Calculated properties

AgAlTe2 (I-42d), Ge substituting for Te, 1 in 16
functional: hybrid DFT (HSE06)
remark: doubtful: it includes the strain energy of another functional's geometry
substitution energy E_sub: 2.58 eV

rhombohedral Ag5In (R3m, no. 160), magnesium on the indium site, sublattice concentration 1/4
functional: hybrid DFT (HSE06)
remark: doubtful
substitution energy E_sub: -0.57 eV

orthorhombic In2GaAs3 (C2221, no. 20)
functional: HSEsol
computed energy band gap: 0.54 eV

orthorhombic Ta2Si (100) (Pnma, no. 62), slab thickness = 13.4 Å
functional: PET-OMat-S (machine-learned potential)
specific surface energy: 2.94 J/m2